First-principles data

At the r²SCAN+rVV10 level, Ba2RuRhSi2 (space group P-4m2) shows an elastic constant C11 of 115 GPa, an elastic constant C12 of 36.1 GPa, an elastic constant C13 of 12.4 GPa, an elastic constant C33 of 25.8 GPa, an elastic constant C44 of 7.2 GPa and an elastic constant C66 of 61.0 GPa.